Computed values

Task: estimate the r2SCAN result for NaLiWO4 in Cmcm.
Answer: density 4.89 g/cm³, energy above competing phases 39 meV/atom and cohesive energy 5.48 eV/atom

Q: What does r2SCAN give for NaNiSe in P4/nmm (no spin)?
A: The density is 5.05 g/cm³, the cohesive energy is 3.31 eV/atom and the states at Fermi level is 1.068 per eV per atom.

Task: estimate the r2SCAN result for BaHf2S4 in P2/m.
Answer: density 6.01 g/cm³, energy above competing phases 85 meV/atom, cohesive energy 5.72 eV/atom and states at Fermi level 0.36 per eV per atom

Q: What does r2SCAN give for HfHg in P4/mmm?
A: The density is 15.28 g/cm³, the energy above competing phases is 35 meV/atom, the cohesive energy is 3.54 eV/atom and the states at Fermi level is 0.67 per eV per atom.

Q: What does PBE give for Ti3B2N2 in R-3m?
A: The density is 5.01 g/cm³, the energy above competing phases is 31 meV/atom, the cohesive energy is 6.96 eV/atom and the states at Fermi level is 0.25 per eV per atom.

Task: estimate the r2SCAN result for CuAlP4 in P4_1.
Answer: density 3.13 g/cm³, energy above competing phases 19 meV/atom and cohesive energy 3.84 eV/atom

Q: What does r2SCAN+rVV10 give for LiPdBi in I4mm?
A: The density is 9.73 g/cm³, the energy above competing phases is 54 meV/atom, the cohesive energy is 3.28 eV/atom and the states at Fermi level is 0.35 per eV per atom.

Task: estimate the r2SCAN+rVV10 result for (HF)(NOF3) in P21.
Answer: density 2.08 g/cm³ and cohesive energy 2.83 eV/atom

Q: What does r2SCAN+U give for LiMg2F5 in C2/m?
A: The density is 2.96 g/cm³.

Q: What does r2SCAN+U give for Ni3FeO4 in C2/m?
A: The density is 6.52 g/cm³ and the energy above competing phases is 37 meV/atom.

Q: What does r2SCAN give for Si2B3O4N3 in C2 (no spin)?
A: The density is 2.43 g/cm³ and the cohesive energy is 6.63 eV/atom.

Task: estimate the r2SCAN+rVV10 result for Tl2Te4Br in Cmmm.
Answer: density 7.00 g/cm³, energy above competing phases 56 meV/atom, cohesive energy 2.61 eV/atom and states at Fermi level 0.33 per eV per atom

Q: What does r2SCAN+rVV10 give for lithium borofluoride in Cmcm?
A: The density is 2.68 g/cm³, the energy above competing phases is -86 meV/atom and the cohesive energy is 5.12 eV/atom.
As measured, LiBF4 (P3121) has a density of 1.967 g/cm³.

Q: What does r2SCAN give for Ba4Pt3Si in P-6m2?
A: The density is 6.66 g/cm³, the cohesive energy is 4.42 eV/atom and the states at Fermi level is 0.676 per eV per atom.

Task: estimate the r2SCAN+rVV10 result for RaBaSb in I4/mmm.
Answer: density 5.97 g/cm³, energy above competing phases 75 meV/atom, cohesive energy 3.22 eV/atom and states at Fermi level 0.50 per eV per atom

Task: estimate the r2SCAN result for Rb2WN2F2 in Fmm2.
Answer: density 5.74 g/cm³, energy above competing phases 248 meV/atom and cohesive energy 4.56 eV/atom

Task: estimate the r2SCAN+rVV10 result for Zr7Sb in P-6m2.
Answer: density 7.01 g/cm³, cohesive energy 5.77 eV/atom and states at Fermi level 0.958 per eV per atom

Q: What does r2SCAN give for layered perovskite strontium pyroniobate in Cmc2_1?
A: The density is 5.15 g/cm³, the energy above competing phases is -9 meV/atom and the cohesive energy is 6.50 eV/atom.
As measured, Sr2Nb2O7 (Cmc21) has a density of 5.1 g/cm³ (X-ray density).

Q: What does PBEsol give for HfTi2C in Cmmm?
A: The density is 7.83 g/cm³ and the states at Fermi level is 0.82 per eV per atom.

Q: What does r2SCAN give for AlSiSbTe in P3m1?
A: The density is 4.02 g/cm³, the energy above competing phases is 88 meV/atom and the cohesive energy is 3.46 eV/atom.

Task: estimate the r2SCAN result for Li4Se in I41/amd.
Answer: density 1.73 g/cm³, energy above competing phases 117 meV/atom, cohesive energy 2.51 eV/atom and states at Fermi level 0.14 per eV per atom

Q: What does r2SCAN give for Li2MnP2 in I-42d?
A: The density is 2.36 g/cm³, the energy above competing phases is 196 meV/atom, the cohesive energy is 3.14 eV/atom and the states at Fermi level is 0.23 per eV per atom.

Task: estimate the r2SCAN result for Zr2NS in P6_3/mmc.
Answer: density 6.33 g/cm³, energy above competing phases 75 meV/atom, cohesive energy 6.60 eV/atom and states at Fermi level 0.38 per eV per atom

Q: What does r2SCAN give for Ti2Ag2Al in I4/mmm?
A: The density is 6.72 g/cm³, the energy above competing phases is 41 meV/atom, the cohesive energy is 3.91 eV/atom and the states at Fermi level is 0.63 per eV per atom.

Q: What does r2SCAN give for MgCuSn in P4_2/mmc?
A: The density is 5.77 g/cm³, the cohesive energy is 3.01 eV/atom and the states at Fermi level is 0.299 per eV per atom.

Task: estimate the r2SCAN result for Al3BS6 in P1.
Answer: density 2.39 g/cm³, energy above competing phases 64 meV/atom and cohesive energy 4.46 eV/atom

Task: estimate the r2SCAN+rVV10 result for SnAsBr in P3m1.
Answer: density 4.77 g/cm³, energy above competing phases 105 meV/atom and cohesive energy 3.02 eV/atom

Task: estimate the r2SCAN result for LuRh2 Laves phase.
Answer: density 12.41 g/cm³, energy above competing phases -55 meV/atom, cohesive energy 5.86 eV/atom and states at Fermi level 0.51 per eV per atom

Task: estimate the r2SCAN result for Nb3Bi in Pm-3n.
Answer: density 10.56 g/cm³, energy above competing phases -23 meV/atom, cohesive energy 5.44 eV/atom and states at Fermi level 0.31 per eV per atom

Task: estimate the PBEsol result for RbK(BF4)F in P3m1.
Answer: density 2.99 g/cm³

Q: What does r2SCAN give for Cd(HCO2)(OH) in Pmn21?
A: The density is 3.97 g/cm³, the energy above competing phases is 96 meV/atom and the cohesive energy is 4.21 eV/atom.

Task: estimate the PBEsol result for MgCuIn in P63/mmc.
Answer: density 6.28 g/cm³ and states at Fermi level 0.28 per eV per atom